Relaxed structures from a DFT study of a single Al adatom on Al(111) with Zr in a quarter of its top layer

They can include metastable forms and reference structures, such as a clean host or a free molecule. Learned potentials proposed many of the starting structures, and made any amorphous part.

A clean slab (Al60Zr4), relaxed in r2SCAN+rVV10 with the first 32 atoms held:
64
Lattice="11.284 0 0 5.642 9.7722 0 0 0 22.4" pbc="T T F"
Al 1.411 0.814 2
Al 4.232 0.814 2
Al 7.053 0.814 2
Al 9.874 0.814 2
Al 2.821 3.257 2
Al 5.642 3.257 2
Al 8.463 3.257 2
Al 11.284 3.257 2
Al 4.232 5.701 2
Al 7.053 5.701 2
Al 9.874 5.701 2
Al 12.695 5.701 2
Al 5.642 8.144 2
Al 8.463 8.144 2
Al 11.284 8.144 2
Al 14.105 8.144 2
Al 2.821 1.629 4.303
Al 5.642 1.629 4.303
Al 8.463 1.629 4.303
Al 11.284 1.629 4.303
Al 4.232 4.072 4.303
Al 7.053 4.072 4.303
Al 9.874 4.072 4.303
Al 12.695 4.072 4.303
Al 5.642 6.515 4.303
Al 8.463 6.515 4.303
Al 11.284 6.515 4.303
Al 14.105 6.515 4.303
Al 7.053 8.958 4.303
Al 9.874 8.958 4.303
Al 12.695 8.958 4.303
Al 15.515 8.958 4.303
Al 7.053 2.463 6.536
Al 12.695 2.463 6.536
Al 5.659 4.876 6.536
Al 8.446 4.876 6.536
Al 11.301 4.876 6.536
Al 14.088 4.876 6.536
Al 9.874 7.349 6.536
Al 15.516 7.349 6.536
Al 8.48 9.763 6.536
Al 11.267 9.763 6.536
Al 14.122 9.763 6.536
Al 16.909 9.763 6.536
Al 4.231 2.443 6.752
Al 9.873 2.443 6.752
Al 7.053 7.329 6.752
Al 12.695 7.329 6.752
Zr 1.411 0.814 8.791
Zr 7.053 0.814 8.791
Zr 4.232 5.701 8.791
Zr 9.874 5.701 8.791
Al 4.231 0.805 9.121
Al 9.873 0.805 9.121
Al 2.813 3.262 9.121
Al 5.65 3.262 9.121
Al 8.455 3.262 9.121
Al 11.292 3.262 9.121
Al 7.053 5.691 9.121
Al 12.695 5.691 9.121
Al 5.634 8.148 9.121
Al 8.471 8.148 9.121
Al 11.276 8.148 9.121
Al 14.113 8.148 9.121

A clean slab (Al60Zr4), relaxed in PBEsol with the first 32 atoms held:
64
Lattice="11.3542 0 0 5.6771 9.833 0 0 0 22.5393" pbc="T T F"
Al 1.419 0.819 2.012
Al 4.258 0.819 2.012
Al 7.096 0.819 2.012
Al 9.935 0.819 2.012
Al 2.839 3.278 2.012
Al 5.677 3.278 2.012
Al 8.516 3.278 2.012
Al 11.354 3.278 2.012
Al 4.258 5.736 2.012
Al 7.096 5.736 2.012
Al 9.935 5.736 2.012
Al 12.774 5.736 2.012
Al 5.677 8.194 2.012
Al 8.516 8.194 2.012
Al 11.354 8.194 2.012
Al 14.193 8.194 2.012
Al 2.838 1.639 4.33
Al 5.677 1.639 4.33
Al 8.516 1.639 4.33
Al 11.354 1.639 4.33
Al 4.258 4.097 4.33
Al 7.096 4.097 4.33
Al 9.935 4.097 4.33
Al 12.774 4.097 4.33
Al 5.677 6.555 4.33
Al 8.516 6.555 4.33
Al 11.354 6.555 4.33
Al 14.193 6.555 4.33
Al 7.096 9.014 4.33
Al 9.935 9.014 4.33
Al 12.774 9.014 4.33
Al 15.612 9.014 4.33
Al 7.096 2.474 6.575
Al 12.774 2.474 6.575
Al 5.69 4.909 6.575
Al 8.502 4.909 6.575
Al 11.367 4.909 6.575
Al 14.179 4.909 6.575
Al 9.935 7.39 6.575
Al 15.612 7.39 6.575
Al 8.529 9.825 6.575
Al 11.341 9.825 6.575
Al 14.206 9.825 6.575
Al 17.018 9.825 6.575
Al 4.258 2.458 6.747
Al 9.935 2.458 6.747
Al 7.096 7.375 6.747
Al 12.774 7.375 6.747
Zr 1.419 0.819 8.823
Zr 7.096 0.819 8.823
Zr 4.258 5.736 8.823
Zr 9.935 5.736 8.823
Al 4.258 0.811 9.137
Al 9.935 0.811 9.137
Al 2.831 3.282 9.137
Al 5.684 3.282 9.137
Al 8.508 3.282 9.137
Al 11.362 3.282 9.137
Al 7.096 5.728 9.137
Al 12.774 5.728 9.137
Al 5.67 8.198 9.137
Al 8.523 8.198 9.137
Al 11.347 8.198 9.137
Al 14.2 8.198 9.137

A clean slab (Al60Zr4), relaxed in RPBE with the first 32 atoms held:
64
Lattice="11.4993 0 0 5.7497 9.9587 0 0 0 22.8274" pbc="T T F"
Al 1.437 0.83 2.038
Al 4.312 0.83 2.038
Al 7.187 0.83 2.038
Al 10.062 0.83 2.038
Al 2.875 3.32 2.038
Al 5.75 3.32 2.038
Al 8.625 3.32 2.038
Al 11.499 3.32 2.038
Al 4.312 5.809 2.038
Al 7.187 5.809 2.038
Al 10.062 5.809 2.038
Al 12.937 5.809 2.038
Al 5.75 8.299 2.038
Al 8.624 8.299 2.038
Al 11.499 8.299 2.038
Al 14.374 8.299 2.038
Al 2.875 1.66 4.385
Al 5.75 1.66 4.385
Al 8.625 1.66 4.385
Al 11.499 1.66 4.385
Al 4.312 4.149 4.385
Al 7.187 4.149 4.385
Al 10.062 4.149 4.385
Al 12.937 4.149 4.385
Al 5.75 6.639 4.385
Al 8.624 6.639 4.385
Al 11.499 6.639 4.385
Al 14.374 6.639 4.385
Al 7.187 9.129 4.385
Al 10.062 9.129 4.385
Al 12.937 9.129 4.385
Al 15.812 9.129 4.385
Al 7.187 2.503 6.655
Al 12.937 2.503 6.655
Al 5.761 4.973 6.655
Al 8.613 4.973 6.655
Al 11.511 4.973 6.655
Al 14.362 4.973 6.655
Al 10.062 7.483 6.655
Al 15.812 7.483 6.655
Al 8.636 9.952 6.655
Al 11.487 9.952 6.655
Al 14.386 9.952 6.655
Al 17.237 9.952 6.655
Al 4.312 2.49 6.819
Al 10.062 2.49 6.819
Al 7.187 7.469 6.819
Al 12.937 7.469 6.819
Zr 1.437 0.83 8.947
Zr 7.187 0.83 8.947
Zr 4.312 5.809 8.947
Zr 10.062 5.809 8.947
Al 4.312 0.823 9.249
Al 10.062 0.823 9.249
Al 2.869 3.323 9.249
Al 5.756 3.323 9.249
Al 8.618 3.323 9.249
Al 11.505 3.323 9.249
Al 7.187 5.802 9.249
Al 12.937 5.802 9.249
Al 5.744 8.303 9.249
Al 8.631 8.303 9.249
Al 11.493 8.303 9.249
Al 14.38 8.303 9.249
